Simulation summary

When a Ga atom (bonded to 4 O at 1.87 to 1.98 Å) in amorphous In-Ga-Zn-O (In:Ga:Zn = 4:1:1) (defect-free, quenched sample 1) is calculated with r²SCAN (remark: such values missed their lab check; a learned potential made the glass), the nuclear quadrupole coupling constant C_Q of ⁷¹Ga is -27.2 MHz and the asymmetry parameter η of the electric field gradient tensor is 0.35. When the gas-phase dissociative electron attachment e⁻ + MoCl(OEt) → MoCl⁻ + OEt is calculated with CCSD(T)//ωB97X-D3(BJ) (remark: not checked against measurements; a ground state's spin is unsure; a structure keeps a stray imaginary mode), the thermochemical reaction threshold ΔE(0 K) is 2.46 eV. When a surface Co atom (bonded to 3 H and 9 Co; level with the surface's top heavy atom; one of 16 alike) of Co(0001) with 1 ML of H in fcc sites is calculated with RPBE ΔSCF on r2SCAN+rVV10 geometries (remark: about the mean of a spin-split line), the Co 2p3/2 core-level shift with respect to the substrate line is -0.04 eV. When Si-O cleavage by aqueous HF/HCl in a Si(OSiH$_{3}$)$_{2}$(OH)-OSiH$_{3}$ cluster representing SiO$_{2}$ (3 further explicit waters, etchant at 1 mol/L, its parts already together, associative path) is calculated with r2SCAN-D4/SMD//B3LYP-D4 (remark: this method missed its lab check; in ωB97M-V/SMD it lies below a neighboring minimum, so is no barrier from that side), the Gibbs energy ΔG of transition state 2 (transfer of hydrogen) relative to the infinitely separated reactants at 25 °C is 39.1 kJ/mol.